First-principles data

MACE-MPA-0 (machine-learned potential) gives Cu4ZrS4 (I-42m) (+1.6% equibiaxial strain in (110)) a strain energy of 3.765 meV atom⁻¹ and an avg. in-plane stress (+ = tension) of 1.945 GPa.